First-principles data

Hf4Os5Ga (space group R-3m) by PBE → atomic volume 16.7 Å³/atom
tetragonal Sn4CoMn (space group #97) by r2SCAN → atomic volume 19.4 Å³/atom